Computed values

DFT (PBE) run on Pt2GeSi [No. 11], (0 1 0) face, 7.4 Å film finished: vacuum work function = 4.69 eV
PW91 run on WMoSi2 [No. 164], (10-10) face, 5.4 Å film finished: vacuum work function = 4.69 eV
DFT (PBE) run on Co2Ag2Al3 [Cm], (010) surface, 4.3 Å film finished: vacuum work function = 4.17 eV
DFT (PBE) run on Bi2Sb2SeSTe4, Sb-site Pb (site 2 of 2) in a sheet, 1 in 4 (remark: doubtful) finished: vacuum work function = 5.80 eV
DFT-LDA run on α-MoSi2 [I4/mmm], (001) surface, 7.8 Å film finished: vacuum work function = 4.65 eV [experiment: MoSi2 (I4/mmm): work function = 4.5 eV]
DFT (PBEsol) run on Sb4Se3Te3 [C2/m], (010) surface, 6.2 Å film finished: vacuum work function = 4.79 eV
PBE+D3(BJ) run on 2H-niobium disulfide, two-dimensional structure, 1 layer finished: vacuum work function = 6.06 eV
DFT-LDA run on HfSTe, Hf-site vanadium in a sheet, under +2% of biaxial strain in its plane, 25% V (remark: doubtful) finished: vacuum work function = 5.45 eV
DFT (PBEsol) run on Mn (manganese) [No. 225], (0 0 1) face, 14.0 Å film (remark: doubtful) finished: vacuum work function = 4.40 eV [experiment: Mn (I-43m): work function = 3.8 eV (photoelectric)]
RPBE run on HfZrZn, (110)-cut slab, about 9 Å thick, with Cd for the outermost Zn finished: vacuum work function = 4.04 eV
r2SCAN meta-GGA run on L10 CoPt [P4/mmm], (110) surface, 3.8 Å film finished: vacuum work function = 5.16 eV
DFT (PBEsol) run on Hf2Pd, (100)-cut slab, about 8 Å thick finished: vacuum work function = 3.76 eV